First-principles data

Within HSE06 on r2SCAN geometries, an O atom (neighbours In at 2.12 Å (which has 4 O), In at 2.20 Å (5 O), Ga at 2.21 Å (4 O), In at 2.44 Å (5 O); 3.09 Å from the defect) at an O vacancy (charge +1; the missing O was bonded to 2 Ga and 1 Zn; nearest metals Ga at 1.8 Å, Zn at 2.1 Å, Ga at 2.5 Å, In at 3.4 Å and In at 3.7 Å) in low-density a-InGaZnO4 (ρ = 5.24 g/cm³) (remark: not checked against measurements; a learned potential made the glass; this form is never the stable one in HSE06) is found to have an isotropic ¹⁷O hyperfine coupling of -70.5 MHz, a principal ¹⁷O hyperfine value (smallest in size) of -57.5 MHz, a principal ¹⁷O hyperfine value (middle in size) of -57.8 MHz and a principal ¹⁷O hyperfine value (largest in size) of -96.2 MHz.